First-principles data

r2SCAN+rVV10 predicts that an arsenic dopant on an oxygen site (1-fold site) in a sheet of ZrW2O8 (zirconium tungstate) (substituted fraction x = 1/24) (remark: doubtful) has an ionization potential of 6.76 eV. HISS gives the orthorhombic Cs2AgVS4(010) surface [Fddd] (film thickness 17.4 Å) an ionization potential of 5.30 eV. HSEsol gives the tetragonal Sr5Se4Te(001) surface [I4/m] (film thickness 9.4 Å) an ionization potential of 5.04 eV. mBEEF gives a thin film exposing the (11-20) face of MgCu2Se2 (~8 Å thick, indexed on the ordered crystal's axes, outermost Se replaced by Te) an ionization potential of 4.70 eV. HSE06+D3(BJ) gives a sheet of VPtSe4 [C2/m] (1 layer) (remark: doubtful: this k-mesh is coarse for a metal) an ionization potential of 5.59 eV. LDA gives a sheet of Pt3Se4Te2 [Cm] (2 layers) (remark: doubtful) an ionization potential of 4.51 eV. rMS-RPBEl predicts that the rhombohedral Sn2Ge3Se2Te3(11-20) surface [R3m] (film thickness 4.2 Å) has an ionization potential of 4.77 eV. HSE12+SOC predicts that the tetragonal RbAuC2(110) surface [P4/mmm] (film thickness 9.5 Å) has an ionization potential of 5.36 eV. HISS predicts that a sheet of As2S2Se has an ionization potential of 6.60 eV. rev-vdW-DF2 gives a 2D sheet of rhombohedral YI3 (yttrium(III) iodide) [R-3] (1-layer-thick film) an ionization potential of 6.63 eV. HSE06 predicts that the orthorhombic lithium indium sulfide(100) surface (film thickness 3.4 Å) has an ionization potential of 6.82 eV. TASK predicts that the (010) surface of Ga2AlP3 [Cc] (5.8 Å film) has an ionization potential of 5.73 eV.